First-principles data

r2SCAN+rVV10 predicts that TeBrO$_3$F$_5$ in P2$_1$/c, #14 has a Te 5s electron count per atom (filled states) of 0.7, an occupied Te 5s band center relative to the valence band maximum of -9.94 eV, a Te 5p electron count per atom (filled states) of 1.0, an occupied Te 5p band center relative to the valence band maximum of -5.96 eV, a Br 4p electron count per atom (filled states) of 2.5 and an occupied Br 4p band center relative to the valence band maximum of -5.43 eV.

DFT (r2SCAN) gives Ni2IrSb6 in P-31m a PDOS(E$_F$) of nickel 3d orbitals per eV per atom of Ni of 0.14, a PDOS(E$_F$) of iridium 5d orbitals per eV per atom of Ir of 0.15, a PDOS(E$_F$) of antimony 5s orbitals per eV per atom of Sb of 0.016 and a PDOS(E$_F$) of antimony 5p orbitals per eV per atom of Sb of 0.32.